Calculated properties

formula, symmetry, system, functional, calculated band gap [eV]
(010)-oriented TaW4Mo surface, P21/m, 8.9 Å thick film, GGA-PBEsol, 0.0
Ca4GeTe5, I4/mmm, -, LMBJ, 1.3
Ru2NiAl3, P4/mmm, "(110) surface, 4.2 Å film", HSE, 0.0
CaY2Au2CuIn3, Amm2, -, r²SCAN, 0.0
Hf4ZrS4Se6, Cm, "sheet, 1 layer", HISS, 1.8
Sn3S4Se2, R3, -, HSE06+D3, 2.1
Y3CuZn2, P4/mmm, -, DFT-LDA, 0.0
(110)-oriented Ca3Mg2Al surface, P4/mmm, 5.4 Å thick film, r²SCAN, 0.0
KRbU2O6, Fm-3m, -, PBEsol+U, 2.9
(100)-oriented InGa4P4Sb surface, Imm2, 6.0 Å thick film, HSE, 1.1
TaVSi2AsP, P4mm, -, HSE, 0.0
KAu2AsSe4, I222, -, TASK, 1.2